First-principles data

| Crystal | Space group | System | Functional | Remark | Result |
|---|---|---|---|---|---|
| cubic Li-Au compound LiAu<sub>3</sub> | Pm-3m, cubic | (111) face, 4.6 Å thick | PBE | doubtful | mean density of states in a window of roughly ±0.2 eV centred on E<sub>F</sub> 0.202 states/eV per atom |
| monoclinic Ba<sub>2</sub>LaTaO<sub>6</sub> (barium lanthanum tantalum oxide) | C2/m, monoclinic | (010) face, 9.2 Å thick | HSE06@PBE | - | calculated lowest direct bandgap 3.633 eV |
| trigonal InGa<sub>3</sub>Al<sub>2</sub>N<sub>6</sub> (indium gallium aluminum nitride) | P3m1, trigonal | - | PBEsol | - | a 3.211 Å; c 15.74 Å |
| HfZr<sub>2</sub>S<sub>6</sub> (hafnium zirconium sulfide) | - | neutral V<sub>S</sub> center (next to 1 Hf and 2 Zr) in a sheet, supercell of 27 atoms | PBE | - | work function Φ 5.1 eV |